Formula; Method; Remark; Result
potassium iodide (100) with a HoRh(110) overlayer; r2SCAN+rVV10 with HSE06 band edges; "this method failed a lab check: a barrier's change between two metals on one substrate; 4f levels left out"; "n-type SBH 1.30 eV; p-type SBH 3.41 eV"
film of NdMg2(111) on hexagonal gallium nitride (0001)A, fit 2; r2SCAN+rVV10; -; "closest atomic contact across the interface 2.33 Å; interface dipole (ID) -0.495 eV"
SrTiN2(001)/lithium fluoride (100); r2SCAN+rVV10 with HSE06 band edges; -; "valence band offset Ev(SrTiN2) − Ev(LiF) 5.41 eV; conduction band offset Ec(SrTiN2) − Ec(LiF) -4.52 eV"
film of sodium sulfide (111) on KHoS2(0001); r2SCAN+rVV10; -; "ideal work of separation (W_sep) 0.717 J/m²; closest atomic contact across the interface 2.85 Å; interface dipole (ID) 2.45 eV"
film of magnesium chloride (0001) on antimony telluride (0001); r2SCAN+rVV10; -; "ideal work of separation (W_sep) 0.172 J/m²; closest atomic contact across the interface 3.72 Å; interface dipole (ID) -0.0367 eV"
platinum(001)/potassium bromide (110) interface; r2SCAN+rVV10 with HSE06 band edges; -; n-type SBH 2.65 eV
film of ruthenium diantimonide (010) on CaTa4O11(10-12); r2SCAN+rVV10; -; "ideal work of separation (W_sep) 0.608 J/m²; closest atomic contact across the interface 2.14 Å; interface dipole (ID) 0.756 eV"
bismuth telluroiodide/gallium selenide bilayer; r2SCAN+rVV10; -; "binding energy Eb 11.0 meV/Å²; interlayer separation 3.66 Å; interfacial dipole shift 0.00203 eV"